We ran DFT-r2SCAN on interstitial B near the interface of HfO2/SiO2 on Si(001) (model 2) (0.0 Å into the amorphous SiO2 from interface 3, the second interface of SiO2 with HfO2, bonded to 2 O at charge +3, bonded to 2 Hf + 1 O at charge -1) (remark: one site in one model; one charge is only metastable; includes a wider rearrangement of the stack; not converged with the cell's size; its depth differs with its charge; the same calculation in HSE06 missed its lab check) and found that its transition level above valence band of Si (+3/+2) is -0.24 eV.

When a Si vacancy with added H near the interface of SiO2 on Si(001) (model 2) (2.7 angstroms inside the silicon from interface 1) is calculated with DFT-HSE06 (remark: one site in one model; this method missed its lab check), the transition level above valence band of Si (0/-1) is 0.56 eV.

When a Si vacancy decorated with 2 H atoms near the interface of Si4O5N2 on Si(001) (1.0 angstroms inside the silicon from interface 1) is calculated with DFT-HSE06 (remark: one site in one model; one charge is only metastable; includes a wider rearrangement of the stack; this method missed its lab check), the transition level above valence band of Si (+2/0) is -0.27 eV, the transition level above valence band of Si (+1/0) is -0.40 eV, the transition level above valence band of Si (0/-1) is 1.83 eV and the transition level above valence band of Si (0/-2) is 1.67 eV.